Simulation summary

N(CH₃)₂ on Al-terminated Al₃Ta(110) | rev-vdW-DF2 | shortest N-Al distance (adsorbate N, surface Al) 2.02 angstrom | intra-adsorbate C–H bond length 1.10 angstrom | intra-adsorbate C–N bond length 1.48 angstrom
wurtzite AlN alloyed with Y at 16.7% of the cation sites, (0001) growth plane, -3% biaxial strain, disorder represented by a single quasi-random Al₄₀Y₈N₄₈ supercell | r2SCAN+rVV10 | average volume per cation 22.00 Å^3 | c-to-a ratio 1.661 | average internal cell parameter u, in units of c 0.3758 | σin-plane, mean (+ tensile, − compressive) -11.8 GPa
ZrN in Fm3̄m, migration of the Cl interstitial, at rest Cl takes a site of N and pushes that atom out, under 1 bar of Cl2, as if the solution stayed dilute and no compound formed | RPBE + harmonic transition-state theory on rescaled r2SCAN geometries and vibrations (remark: not checked against measurements; the small cell strains the interstitial, raising its energy; the small cell strains the saddle, raising its energy) | log₁₀[Φ/(atoms m⁻¹ s⁻¹)] at 100 °C -99.1 | log₁₀[Φ/(atoms m⁻¹ s⁻¹)] at 400 °C -47.2 | log₁₀[Φ/(atoms m⁻¹ s⁻¹)] at 800 °C -23.0
host-network oxygen near the interface of a-InGaZnO₄ covered by a-SiO₂ (model 2), 2.9 Å into the amorphous SiO2 from interface 1, total charge +1, reaction: O-H → H on another O, sought towards the channel's middle | HISS (remark: one path at one site in one model; may include a change elsewhere in the stack; more than one step, with one saddle converged; not checked against measurements) | forward activation energy 0.68 eV | activation energy for the reverse reaction, Ea,r 3.04 eV
the gas-phase dissociation ZrBr3 → ZrBr2 + Br | CCSD(T)//ωB97X-D3(BJ) (remark: not checked against measurements) | BDE at 0 K 4.57 eV
clean Cu(111) single-crystal surface, ordered monolayer of the sulfonic acid C12H26O3S (R-SO3H → RSO3* + ½ H2, R = dodecyl), Γ = 4.55 molecules nm⁻², 1/cell | rev-vdW-DF2 (remark: this kind of calculation missed its lab check; such changes were mostly too negative) | ΔWF upon coating -1.45 eV
a free-standing (111) film of 5 cation layers cut from rhombohedral (R3) HfO2, indexed on a 5.1 × 5.1 × 5.1 Å cell, at -1.5% biaxial strain, bare, faces named by its polarization as cut | r2SCAN on r2SCAN+rVV10 geometries (remark: not checked against measurements; the film left that phase as it relaxed, and what it became depends on the search) | (E_slab − N·E_bulk)/(2A), with E_bulk at the same strain as the slab 0.932 J/m² | relative energy (unstrained monoclinic P21/c bulk taken as zero) 477.4 meV per cation | vacuum level (VL) offset of the +P face with respect to the −P face 0.00 eV
Al₃Sc in Pm3̄m, free-standing 0.94 nm thick (111) film, 4 ML, T = 300 K, I ∥ [12̄1] | r²SCAN (remark: not checked against measurements) | ballistic conductance per unit width at E − EF = -0.2 eV 4.61 G₀/nm | ballistic conductance per unit width at E − EF = -0.1 eV 5.54 G₀/nm | ballistic conductance per unit width at E − EF = +0.1 eV 5.53 G₀/nm | ballistic conductance per unit width at E − EF = +0.2 eV 4.74 G₀/nm
amorphous InGaZnO4 of low density (5.24 g/cm³), Zn atom (bonded to 4 O; 3.49 Å from the defect) at an O vacancy (charge 0; the missing O was bonded to 1 In, 1 Ga and 1 Zn; nearest metals In at 1.4 Å, Ga at 1.4 Å, Zn at 2.6 Å, Zn at 3.4 Å and Zn at 3.5 Å) | r²SCAN (remark: not checked against measurements; a learned potential made the glass; with the core hole its sign may differ) | initial-state chemical shift of the Zn 1s binding energy from its mean in the defect-free film 0.19 eV | initial-state contribution to the Zn 1s binding energy shift, referenced to the same atom with no defect present 0.12 eV
aqueous equilibrium [Au(H2O)2]⁺ + C3H2O4²⁻ ⇌ [Au(C3H3O4)(OH)]⁻ + H2O, ligand, in any protonation state: malonate | PBE0-D3(BJ)/SMD//B3LYP-D4 with 12 explicit outer waters (remark: the same calculation in ωB97M-V/SMD missed its lab check; the method's mean absolute error on like measurements is 2.2 log units) | log K for binding at 25 °C 1.0
gaseous SiCl3(OAc), name: (acetato)trichlorosilane | binary-encounter-Bethe (BEB) theory on Hartree-Fock orbitals with an ωB97M-V threshold (remark: not checked against measurements) | total electron-impact ionization cross section at 100 eV 17.1 Å² | total electron-impact ionization cross section at 200 eV 13.9 Å² | total electron-impact ionization cross section at 500 eV 8.24 Å² | total electron-impact ionization cross section at 1000 eV 5.02 Å²
Ni₅Al₃ in Cmmm, randomly placed Al atoms on Ni sites, c = 6.2/100 per lattice site, or 10% relative to Ni sites only | r2SCAN on PBEsol geometries | Fermi-level DOS per atom 0.51 states/(eV atom)
layered hexagonal (held flat) AlN with B on 16.7% of the cation sites, clamped to the wurtzite phase's (0001) plane at -3% biaxial strain, one quasi-random Al40B8N48 cell | r²SCAN (remark: not checked against measurements) | a-axis lattice parameter 2.931 angstrom | cell parameter c 5.315 angstrom
AlN in P6₃mc, wurtzite, uniaxial strain perpendicular to the (112̄0) plane, in-plane lattice parameters fixed | PBEsol (remark: not checked against measurements; in r2SCAN an instability sets in before the peak) | theoretical strength in uniaxial strain, taken at the first true-stress peak 48.4 GPa | engineering tensile strain at peak stress 27 %
H-covered Si(110), reaction H* + H* → H2(g) (recombinative desorption) at two bonded surface atoms (Si-H and Si-H), cell cross-section 1.25 nm² parallel to the surface | transition-state theory on r2SCAN+rVV10 (remark: this method missed its lab check on barriers) | base-10 logarithm of the barrier-crossing rate constant in s⁻¹ at 400 °C -7.3 | base-10 logarithm of the barrier-crossing rate constant in s⁻¹ at 600 °C -2.5 | base-10 logarithm of the barrier-crossing rate constant in s⁻¹ at 800 °C 0.5 | base-10 logarithm of the barrier-crossing rate constant in s⁻¹ at 1000 °C 2.6
[Ta(H₃SiO₄)₂(OH)₃(H₂O)](aq), distorted octahedral, singlet, ligand bound by 2 O, protonated at O ×6; ligand, in any protonation state: silicate | B3LYP-D4/C-PCM with no outer waters | d(O–H) of the most positively charged hydrogen 0.971 angstrom | E_ZPE 419.7 kJ mol⁻¹ | CN of Ta 6